Simulation summary

* Lu₂C (P3̄m1): r2SCAN-L formation energy per atom -0.46 eV/atom